We ran DFT-r2SCAN on a neutral lanthanum monovacancy in Ru$_{2}$LaSb$_{2}$ in P4/nmm, no. 129 (vs. pure elements, 30 atoms/cell) and found that its defect formation energy is 4.57 eV.

When a neutral selenium monovacancy (site 4 of 4) in Pt$_{3}$TaS$_{4}$Se$_{4}$ in P3m1, no. 156 (vs. pure elements, 36 atoms/cell) is calculated with HSE06+D3(BJ) (remark: doubtful: it includes the strain energy of another functional's geometry), the defect formation energy is 2.43 eV.